Simulation summary

X2-yttrium oxyorthosilicate (C2/c, no. 15) / r²SCAN / density ρ: 4.43 g/cm³ / E_compound − E_competing phases: -36 meV/atom / E_coh: 7.04 eV per atom; vs experiment: density 4490 kg/m³ (I2/a setting)
vanadium sulfide V13S27 (P-1, no. 2) / r²SCAN / compression modulus: 32 GPa
(110) Ca3Lu2Ge3O12 surface (Ia-3d, no. 230) / r²SCAN / E_surf: 1.77 J/m2
Nd2Fe9Al8 intermetallic (R-3m, no. 166) / r²SCAN / density ρ: 5.87 g/cm³ / E_compound − E_competing phases: 51 meV/atom / density of states at the Fermi energy: 0.47 per eV per atom